Simulation summary

| crystal | case | method | lowest optical phonon at the zone centre (negative if imaginary) [cm⁻¹] |
|---|---|---|---|
| B2 ruthenium aluminide | +1% biaxial strain in the (111) plane | PET-MAD-S 1.6 (machine-learned potential) | 303.8 |